Calculated properties

Task: estimate the r²SCAN+SOC result for TaNb2Mo3 in Amm2.
Answer: volume 17 Å³ per atom

Q: What does r2SCAN meta-GGA give for Ti2Rh2Co3Ni in Fmmm?
A: The lattice parameter a is 7.217 angstrom, the b is 7.315 angstrom, the c is 7.363 angstrom, the theoretical density is 9.177 g cm⁻³, the average nearest-neighbor distance is 2.569 angstrom and the shortest Co nearest-neighbour distance is 2.569 angstrom.

Task: estimate the LC-ωPBE result for SnTiO3 in P2_1/m.
Answer: computed Eg (direct) 8.232 eV

Task: estimate the r2SCAN meta-GGA result for VNiGa in I4mm.
Answer: ab-plane ρ × λ 10.96 10⁻¹⁶ Ω m² and out-of-plane (c-axis) ρλ product 14.66 10⁻¹⁶ Ω m²

Task: estimate the DFT (PBEsol) result for Ag2PbGeS2Se2 in C2.
Answer: bulk modulus B0 41 GPa

Q: What does vdW-DF-cx give for LaAg3Zn2 in P6/mmm (on the lattice of LaPt3Zn2)?
A: The computed energy band gap is 0.0 eV.

Task: estimate the HSE06 hybrid DFT result for KAg2PSe4 in I-42m (on the lattice of KAg2PS4).
Answer: computed Eg (direct) 1.862 eV

Task: estimate the DFT (PBEsol) result for RuCu2Al in Pmmm.
Answer: νH 0.321, polycrystalline longitudinal elastic wave velocity vl 5.870 km/s, polycrystalline shear wave velocity 3.011 km/s and elastic Debye temperature θD 433.6 K

Task: estimate the DFT (PBEsol) result for Pb2Sn2SeSTe2 in P2/m.
Answer: GH 29.03 GPa, E_Hill 73.27 GPa, ω_max(Γ) of the simulation cell 176.1 cm-1, νH 0.262, polycrystalline longitudinal elastic wave velocity vl 3.514 km/s and polycrystalline shear wave velocity 1.996 km/s

Task: estimate the HSEsol result for L12 CrPd3 (+6.75% shear strain between [110] and [001]) (remark: not the ground state).
Answer: computed energy band gap 0.0 eV

Q: What does DFT (PBEsol) give for CuPd3Ni4 in R-3m?
A: The νH is 0.318, the polycrystalline longitudinal elastic wave velocity vl is 5.530 km/s, the polycrystalline shear wave velocity is 2.859 km/s and the elastic Debye temperature θD is 413.1 K.

Task: estimate the HSE06 hybrid DFT result for Ba3Ga2O6 in I4/mmm (on the lattice of Ba3In2O6).
Answer: computed energy band gap 1.9 eV